Computed values

NH3 adsorbed on Mo/N-terminated β-Mo2N(001) was studied in optB88-vdW//rev-vdW-DF2 (remark: the same calculation in rev-vdW-DF2 missed its lab check; the program warned about an electronic state), where its surface binding energy of the adsorbate, E_b (negative if bound) equals -1.30 eV.
Within ωB97M-V//r2SCAN+rVV10, tricarbonyl(2,3-dimethylbutadiene)ruthenium adsorbed on amorphous SiO2 with 2.1 OSiMe3 and 2.1 OH per nm² (adsorbed without dissociation, 0.69/nm²) (remark: not checked against measurements; one small patch, and a learned potential made the glass; the surface is metastable, as it has a lower form) is found to have an adsorption energy, negative when adsorption is favourable of -0.83 eV.
Hf(NEtMe)4 adsorbed on hydroxylated α-Al2O3(0001), with 15.3 bridging OH per nm² (adsorbed without dissociation, 0.73/nm²) was studied in rev-vdW-DF2//r2SCAN+rVV10 (remark: not checked against measurements), where its adsorption energy, negative when adsorption is favourable equals -0.92 eV.
Within ωB97M-V//r2SCAN+rVV10, NH2 on Si(111) terminated by one Cl atom per surface Si atom (adsorbed without dissociation, 0.87/nm²) (remark: not checked against measurements; distant slab atoms move, so it may depend on the cell's size; at best metastable, as a reacted form is lower in r2SCAN+rVV10) is found to have an adsorption energy, negative when adsorption is favourable of -1.23 eV.
CO2 adsorption on the pristine TiN(111) slab with Ti termination (adsorbed without dissociation, 1.08/nm²) was studied in r2SCAN+rVV10 (remark: this method missed its lab check; the slab's magnetism is unchecked; the slab's magnetism is probably much exaggerated; at best metastable, as a reacted form is lower in r2SCAN+rVV10), where its adsorption energy, negative when adsorption is favourable equals -3.34 eV.
Rh(Me-amd)(CO)2 adsorbed on Rh(111) (Me-amd: N,N'-dimethylacetamidinate) was studied in optB88-vdW//rev-vdW-DF2 (remark: the same calculation in rev-vdW-DF2 missed its lab check), where its surface binding energy of the adsorbate, E_b (negative if bound) equals -3.51 eV and its formation energy relative to Rh(s), CH4(g), NH3(g), H2O(g) and H2(g) equals 5.34 eV.
InMe3 adsorbed on bare Mo(110) (coverage 0.89 per nm², intact) was studied in r2SCAN+rVV10 (remark: this method missed its lab check; partly dissociated, with a bond stretched by over 18%; at best metastable, as a reacted form is lower in r2SCAN+rVV10), where its adsorption energy, negative when adsorption is favourable equals -2.11 eV.
HfCp(NMe2)3 adsorbed on Ru(0001), with a quarter layer of O in hcp hollows (2×2) (coverage 0.99 per nm², intact) was studied in r2SCAN+rVV10 (remark: not checked against measurements), where its adsorption energy, negative when adsorption is favourable equals -2.33 eV.
SiH3(NMe2) adsorbed on 4H-SiC(0001), with one H on each top Si atom (adsorbed without dissociation, 1.02/nm²) was studied in HSE06-D3//r2SCAN+rVV10 (remark: not checked against measurements), where its adsorption energy, negative when adsorption is favourable equals -0.45 eV.
N2 adspecies on the Al termination of RuAl(100) was studied in RPBE//rev-vdW-DF2 (remark: the same calculation in rev-vdW-DF2 missed its lab check), where its surface binding energy of the adsorbate, E_b (negative if bound) equals 0.11 eV and its formation energy (reference species: NH3(g), H2(g)) equals 1.72 eV.
Within HSE06-D3//r2SCAN+rVV10, SiH3Cl on hydroxylated monoclinic ZrO2(-111) with 4.5 bridging OH per nm² (adsorbed without dissociation, 0.75/nm²) (remark: not checked against measurements; a bond of the surface opens) is found to have an adsorption energy, negative when adsorption is favourable of -1.89 eV.
Within RPBE-D3//r2SCAN+rVV10, B2H6 adsorbate on NH2/NH-terminated β-Si3N4(0001) (6.0 NH2 nm⁻², 6.0 NH nm⁻²) (adsorbed without dissociation, 0.67/nm²) (remark: not checked against measurements) is found to have an adsorption energy, negative when adsorption is favourable of -0.34 eV.
SiH2(NHtBu)2 adsorbed on hydroxylated monoclinic HfO2(-111), with 2.3 terminal OH, 2.3 bridging OH and 2.3 H2O per nm² (adsorbed without dissociation, 0.76/nm²) was studied in ωB97M-V//r2SCAN+rVV10 (remark: not checked against measurements), where its adsorption energy, negative when adsorption is favourable equals -1.23 eV.
Within r2SCAN+rVV10//rev-vdW-DF2, the HCN adsorbate on the Hf/N-terminated HfN(100) facet (remark: the same calculation in rev-vdW-DF2 missed its lab check; the program warned about an electronic state) is found to have a surface binding energy of the adsorbate, E_b (negative if bound) of -2.22 eV and an E_form (ref. CH4(g), NH3(g), H2(g)) of 1.37 eV.
Within RPBE-D3//r2SCAN+rVV10, ZrCp(NMe2)3 adsorbed on a free monolayer of h-BN (adsorbed without dissociation, 0.74/nm²) (remark: not checked against measurements) is found to have an adsorption energy, negative when adsorption is favourable of -0.66 eV.
Within RPBE//rev-vdW-DF2, the SiH2Cl2 adsorbate on the Ni/Si-terminated NiSi(111) facet (remark: the same calculation in rev-vdW-DF2 missed its lab check) is found to have a surface binding energy of the adsorbate, E_b (negative if bound) of 0.21 eV and an E_form (ref. HCl(g), SiH4(g), H2(g)) of -1.22 eV.